DFT results

When RbHS [Cmcm] (at 3 GPa, started as Ama2) is calculated with DFT (PBEsol), the ΔH relative to Cmcm is 0.000 meV/atom.